Computed values

Al1 Sb2 Ti1 in P$\bar{4}$m2 / GGA-PBE / formation enthalpy: 0.1 eV atom⁻¹
Bi1 Ga1 I1 Tl1 in P6$_{3}$mc / PET-OMAD-S (machine-learned potential) / formation enthalpy: 0.0 eV atom⁻¹
Cr4 Fe1 Ni1 S8 in F$\bar{4}$3m / GGA-PBE (remark: not the ground state; doubtful: it includes the strain energy of another functional's geometry) / formation enthalpy: -0.6 eV atom⁻¹
Cd1 Na2 O4 Si1 in C222$_{1}$ / WC (remark: doubtful: it includes the strain energy of another functional's geometry) / formation enthalpy: -2.0 eV atom⁻¹